Formula; Case; Functional; Remark; Reacting C-H distance at the transition state [Å]; Reacting H-Ru distance at the transition state [Å]; Reacting C-Ru distance at the transition state [Å]
bare Ru(0001); "reaction Ru(tmm)(CO)3 → C7H5O3Ru* + H* (by C-H scission; Ru(tmm)(CO)3 = tricarbonyl(trimethylenemethane)ruthenium) at a full inhibitor layer of methanethiol (bound by MeSH → CH3S* + ½ H2; 6.3 per nm²), less one molecule per cell,, 1.57 nm² cell"; r²SCAN+rVV10; "an unconfirmed saddle; the inhibitors move aside, over an unknown barrier"; 1.55; 1.65; 2.16